Simulation summary

GGA-PBEsol gives substitutional Hf on the Sc site in Sc2MnPd9 (P4/mmm) (substituted fraction x = 1/4) a substitution energy of -0.3 eV.